First-principles data

| crystal | space group | system | theory | remark | result |
|---|---|---|---|---|---|
| the aqueous cleavage of the In-P bond of In(OH)2(H2O)-PH2 (a cluster model of InP) by HF | - | 6 further explicit waters, etchant at 1 mol/L, a path on which the metal first binds the new group | LC-ωPBE-D3(BJ)/SMD//B3LYP-D4 | this method missed its lab check; includes the metal's uptake of water; the metal may hold too few waters | Gibbs free energy of association of the separated reactants into the reactant complex at 25 °C -33.3 kJ/mol; G_rel of the first TS (H transfer) at 25 °C, referenced to the free reactants 26.9 kJ/mol; G(INT1) − G(separated reactants), intact bond, metal with no new group other than water, 25 °C -4.4 kJ/mol; second-transition-state Gibbs free energy relative to the reactant asymptote, In-F forms and In-O breaks, 25 °C 21.4 kJ/mol; G_rel of intermediate 2 after coordination of a new non-water ligand to the metal and before bond cleavage (25 °C, reference: separated reactants) -18.6 kJ/mol; Gibbs free energy of the product complex relative to the separated reactants at 25 °C -17.2 kJ/mol |
| gas-phase conversion of GaH(C2H5)2 to GaH2(C2H5) via protonolysis by H2 with release of C2H6 | - | - | transition-state theory with Eckart tunneling on ωB97M-V//ωB97X-D3(BJ) | this method missed its lab check on rates | log₁₀ reaction probability per collision (100 °C, high-pressure limit) -21.0; log₁₀ reaction probability per collision (200 °C, high-pressure limit) -17.5; log₁₀ reaction probability per collision (300 °C, high-pressure limit) -15.1; log₁₀ reaction probability per collision (400 °C, high-pressure limit) -13.5 |
| the reaction ZrCpCl3* → ZrCl3* + (Cp)* on Si-terminated ZrSi2(021) (axes c < a < b) | - | - | harmonic transition-state theory on rev-vdW-DF2 | this method missed its lab check on barriers | 200 °C forward rate constant, log10(k/s⁻¹) -2.3; 300 °C forward rate constant, log10(k/s⁻¹) 0.4; 400 °C forward rate constant, log10(k/s⁻¹) 2.4; log10 of the backward rate constant in site⁻¹ s⁻¹ at 300 °C and unit coverages 0.2; log10 of the reactive uptake coefficient per gas-surface collision at T = 300 °C -4.8 |
| α-aluminium oxide | - | Hg at the Al position, net spin 1 μB at charge -2 and 0 μB at charge -3 | DD-r²SCAN | such barriers missed their lab check, and real ones can be far lower | height of the crossing point above the initial-state minimum in the configuration coordinate diagram, electron capture at q = -2 0.00 eV; Marcus electron-capture barrier, q = -2 0.00 eV |
| Si-C bond oxidation of SiF3-CH2SiH3 (cluster model for SiC or SiCO) by aqueous H2O2/F⁻ | - | 3 further explicit waters, etchant at 1 mol/L, its parts already together, multistep oxidation | ωB97M-V/SMD//B3LYP-D4 | this method missed its lab check; no saddle was found, so a constrained structure stands in for it | electronic energy ΔE of the first TS (formation of the silicon-fluorine bond) with the isolated reactants as zero -24.6 kJ/mol |
| interstitial H near the interfaces of the Si(001)/SiO2/ZrO2 stack | - | 2.4 Å into the amorphous ZrO2 from interface 2, the first interface of SiO2 with ZrO2, bonded to 1 O at charge +1, bonded to 2 Zr at charge -1 | TASK | one site in one model; a metastable level in HSE06; the H stays a proton, with its electrons on the stack's own atoms; not converged with the cell's size; the same calculation in HSE06 missed its lab check | E_t − E_v (+1/0), Si 1.00 eV |
| substitutional Nb at the Co site 3.0 Å below the Co/Si-terminated CoSi(100) surface | - | - | BEEF-vdW on rescaled rev-vdW-DF2 geometries | the same calculation in rev-vdW-DF2 missed its lab check on pure metals | energy of segregation from the corresponding site 4.3 Å deep to this site (negative if favorable) -0.47 eV |
| baddeleyite (zirconium oxide) | - | Mo interstitial defect, with the pure elements as reservoirs | HSE | a lower state may be missing; a hybrid suits this metal reservoir poorly; not checked against measurements | charge-state -1 formation energy (E_F at the VB maximum) 10.26 eV; charge-state -2 formation energy (E_F at the VB maximum) 15.34 eV |
| Pd2Al3 | No. 164 | N at a vacancy of Pd near Pd on Al's site, replacing one 2d Al atom | LAK + defect scattering theory | not checked against measurements | direction-averaged residual resistivity per atomic percent in the dilute limit 35.8 μΩ cm per at.% |
| hydroxylated α-cristobalite SiO2(101) (single silanols, 4.9 OH/nm²) | - | band of the bend of CH bonded to two C and Hf (the 2nd highest in wavenumber of 6 such; one mode per cell) at the reacting site before the step O-Hf(C5H5)(NMe2)(OH)* + H2O → O-Hf(C5H5)(OH)2* + HNMe2 (earlier: HfCp(NMe2)3 binds at O-H and loses NMe2 as HNMe2, then H2O replaces the grafted group's NMe2 with OH, releasing HNMe2), 1.6 nm² cell | r²SCAN+rVV10 | not checked against measurements | out-of-plane IR intensity per cell 0.1 km/mol |
| o-hafnium dioxide | No. 29 | Sc at the Hf position neighboring N at the O position, charge +2, at a 3-fold site of O, C1 symmetry, local vibrational mode: the only one | PBEsol at r²SCAN's lattice | its lab check passed, but had no case like this | harmonic wavenumber 934 cm⁻¹ |
| model 2 of an amorphous SiO2 film on amorphous InGaZnO4 | - | O atom (bonded to 1 Ga at 1.82 Å, 1 Zn at 1.98 Å and 1 In at 2.05 Å; 2.1 Å from the defect's centre; 1.8 Å into the amorphous InGaZnO4 from the interface) at a Ga vacancy with added H (charge -2; 1.1 Å into the amorphous InGaZnO4 from the interface) in a stack | HSE06 ΔSCF | atoms' shifts narrowly missed their lab check; one small model of the interface; includes a wider rearrangement of the stack; atoms move off their sites | ΔBE (O 1s, same atom, with defect minus without) -1.63 eV |
| a-InGaZnO (In:Ga:Zn = 1:1:4) | - | Zn atom (bonded to 4 O at 1.92 to 2.08 Å), defect-free, quenched sample 6 | HSE06 on r²SCAN geometries | such values missed their lab check; a learned potential made the glass | ⁶⁷Zn quadrupole coupling C_Q (eQV_zz/h) 21.4 MHz |
| a-InGaZnO4 with 6.9 surface OH sites per nm² | - | band of the antisymmetric deformation of CH3 bonded to C (mixed with the scissor of CH2 bonded to C and N; 4 modes per cell) at the reacting site before the step O-SiH2(NEt2)* + H2O → O-SiH2(OH)* + HNEt2 (earlier: SiH2(NEt2)2 binds at O-H and loses NEt2 as HNEt2), 1.2 nm² cell | r²SCAN+rVV10 | such values missed their lab check in r2SCAN+rVV10; one small patch, and a learned potential made the glass | intensity-weighted average harmonic wavenumber 1476 cm⁻¹; harmonic wavenumber with deuterium substituted for hydrogen 1064 cm⁻¹ |
| OH/H-terminated Si(100)-(2×1) (one of each per dimer, all OH on the same side of the dimer row) | - | reaction O-H* + O-SiH3* → (O)2SiH2* + H2 (later ligand exchange; following O-H* + SiH3(NiPr2) → O-SiH3* + HNiPr2; the grafted Si is bonded to one O of the surface), 1.18 nm² cell | transition-state theory on HSE06-D3(BJ)//r²SCAN+rVV10 | r2SCAN+rVV10 missed its lab check on barriers; may be largely strain | log10 of the first-order rate constant for barrier crossing in 1/s at 100 °C -9.9; log10 of the first-order rate constant for barrier crossing in 1/s at 200 °C -5.5; log10 of the first-order rate constant for barrier crossing in 1/s at 300 °C -2.6; log10 of the first-order rate constant for barrier crossing in 1/s at 400 °C -0.6 |
| a-InGaZnO (In:Ga:Zn = 2:3:1) | - | O atom (bonded to 1 Ga and 3 Zn; 3.30 Å from the defect) at an O vacancy holding one H (charge -1; as H on metal; the missing O was bonded to 1 In, 2 Ga and 1 Zn; nearest metals Zn at 1.6 Å, Ga at 2.0 Å, Ga at 2.1 Å, In at 2.5 Å and Ga at 2.9 Å) | r²SCAN | such values missed their lab check; a learned potential made the glass; it may ionize in a larger cell; metals trap two of the electrons, and in HSE06 such forms are almost never as stable as charge +1 | ¹⁷O C_Q -2.83 MHz; EFG asymmetry parameter η 0.19 |
| p(2×2)-O/Ir(111) (0.25 ML, fcc hollow) | - | C atom (in C14H17Ru; bonded to H, 2 C and Ru; one of 8 alike) of the adsorbed product of the step Ru(EtCp)2 → C14H17Ru* + H* (Ru(EtCp)2 dissociates at a C-H bond of an ethyl's CH3), coverage 0.98 per nm² | RPBE ΔSCF on r²SCAN+rVV10 geometries | not checked against measurements; the product may have lower forms; the hole is probably overscreened in this small cell; a charge-transfer final state, so the main line may lie higher | core-level C 1s binding-energy shift (relative to C bonded to H, 2 C and Ru in gaseous Ru(EtCp)2, the lower in binding energy of 2 such, after adding the adsorbate-free surface's work function) -0.04 eV |
| B/Lu co-substituted wurtzite AlN with cation-site fractions of 4.17% B and 4.17% Lu | - | stress-free, one quasi-random Al44B2Lu2N48 cell, lowest unconstrained path found for polarization reversal in 48 formula units | r²SCAN+rVV10 | - | volume per cation at the transition state 21.18 Å3; c/a at the transition state 1.595; calculated band gap E_g (at the transition state) 4.15 eV |
| 4H-carborundum | - | Ti at the Si position neighboring F at the C position, 4H polytype, charge 0, spin 1/2, on the hexagonal site of Si and the quasi-cubic site of C, about Cs symmetry, nucleus: F with 1 Si at 1.62 Å and 1 Ti at 2.02 Å, part of the defect, 2.02 Å from the atom with the most spin | r²SCAN on HSE06 geometries | in a test radical the isotropic part was over 25% off the all-electron value | a_iso(¹⁹F) 90.8 MHz; axial component b of the fluorine-19 hyperfine interaction (A∥ = a_iso + 2b) 64.9 MHz |
| C on Ga's site with added H near the interface of Al2O3 on GaN(0001) | - | 5.9 Å into the GaN from interface 1, the Ga face, (0001), of GaN against Al2O3 | HSE | one site in one model; the passivant doesn't stay bonded at the defect; not checked against measurements | ΔE_rxn for passivation at E_F = (E_C + E_V)/2 of GaN (molecular H2 reservoir, negative = exothermic) -0.77 eV |
| β-Si3N4(0001) with 6.0 NH2 and 6.0 NH per nm² | - | band of the Si-N stretch of NH bonded to Hf and Si (one mode per cell) at the reacting site after the step N-Hf(NH2)(NMe2)2* + NH3 → N-Hf(NH2)2(NMe2)* + HNMe2 (earlier: Hf(NMe2)4 binds at N-H and loses NMe2 as HNMe2, then NH3 replaces the grafted group's NMe2 with NH2, releasing HNMe2), 1.5 nm² cell | r²SCAN+rVV10 | the product may have lower forms | bond length averaged over the stretching bonds 1.692 Å; Cartesian harmonic force constant k coupling the two atoms along their bond 22.7 eV/Å²; proportion of the band due to the named motion 40 % |
| Mo | Im-3m | cleavage through a sheet of Ca on Mo sites in the (100) plane, 2.52 Ca per nm² or 1 per 4 primitive cells of the plane, neutral cell, cut between atomic planes 1.58 Å apart | r²SCAN+rVV10 on r²SCAN geometries | not checked against measurements; r2SCAN probably overstates the clean faces' magnetism | change in rigid work of separation per Ca atom relative to the pure crystal -3.50 eV; critical stress σ_c for rigid cleavage, estimated at the r²SCAN peak-stress opening 36.4 GPa; relative change in cohesive strength vs. the pure crystal (estimated at the r2SCAN peak-stress separation) -18.4 % |
| Ga-Zn-O in the amorphous phase (Ga:Zn at. ratio 1:5) | - | Zn atom (bonded to 4 O; 3.90 Å from the defect) at interstitial H (charge -1; as H on metal; nearest metals Zn at 1.7 Å, Zn at 1.7 Å, Ga at 2.9 Å, Zn at 3.2 Å and Zn at 3.2 Å) | LAK on r²SCAN geometries | such values missed their lab check; a learned potential made the glass; usually not the lowest form at this charge | ⁶⁷Zn quadrupole coupling C_Q (eQV_zz/h) -15.0 MHz |
| a-InGaZnO (In:Ga:Zn = 10:1:1) | - | O atom (bonded to 4 In; 3.76 Å from the defect) at interstitial H (charge +1; as a hydroxyl; nearest metals In at 2.7 Å, In at 2.7 Å, In at 2.9 Å, Zn at 3.1 Å and In at 3.1 Å) | LAK on r²SCAN geometries | such values missed their lab check; a learned potential made the glass | ¹⁷O C_Q 1.69 MHz |